{"compound": "ZnHg2CdTe4", "space_group": "Pm", "method": "AM05", "remark": "doubtful: it includes the strain energy of another functional's geometry", "energy of mixing from Cd3ZnTe4 and Hg3ZnTe4 in the Pm structure [meV/atom]": 2.007}